Calculated properties

Compound  Space group  Method  Result
CrGeSbO6  P42nm  r2SCAN+U  largest site-resolved magnetic moment 2.43 μB; magnetization 0.00 T; ferromagnetic stabilization energy relative to the lowest competing magnetic order -2 meV per magnetic atom
BeCu3Zr2  P63/mmc, #194  r2SCAN meta-GGA  enthalpy of formation -0.13 eV/atom